Computed values

rev-vdW-DF2//r2SCAN+rVV10 gives the removal of one surface atom as CuCl(g) on clean Cu(110) surface after uptake of 11.2 Cl atoms/nm² (0.72 nm² surface cell) (remark: not checked against measurements; a rebuilt layer, which a real surface needn't reach; an upper bound) a removal energy at the easiest site found, with any ligands taken from the surface of 2.48 eV.
HSE06//r2SCAN+rVV10 gives the removal of one surface atom as SiF4(g) on Si(110), with one H on each top Si atom, after replacing 9.6 H per nm² by F (1.25 nm² cell) (remark: not checked against measurements; an upper bound) a removal energy at the easiest site found, with any ligands taken from the surface of 2.77 eV.
rev-vdW-DF2//r2SCAN+rVV10 gives the removal of one surface atom as GeBr3(g) on initially bare Si0.5Ge0.5(100), with buckled dimers (p(2×2)), after adsorbing 13.1 Br per nm² (1.23 nm² surface cell) (remark: not checked against measurements; a rebuilt layer, which a real surface needn't reach; an upper bound; one random arrangement of the alloy) a removal energy at the easiest site found, with any ligands taken from the surface of 1.93 eV.
r2SCAN+rVV10 gives the removal of one surface atom as Al(g) on clean Al(111) surface after uptake of 7.3 N atoms/nm² (0.83 nm² surface cell) (remark: not checked against measurements; a rebuilt layer, which a real surface needn't reach; an upper bound) a removal energy at the easiest site found, with any ligands taken from the surface of 3.85 eV.
rev-vdW-DF2//r2SCAN+rVV10 predicts that the removal of one surface atom as H2O(g) on hydroxylated monoclinic HfO2(-111), with 2.3 terminal OH and 2.3 bridging OH per nm², after adsorbing 4.6 HF per nm² (1.31 nm² cell) (remark: not checked against measurements; a rebuilt layer, which a real surface needn't reach; an upper bound) has a removal energy at the easiest site found, with any ligands taken from the surface of 1.18 eV.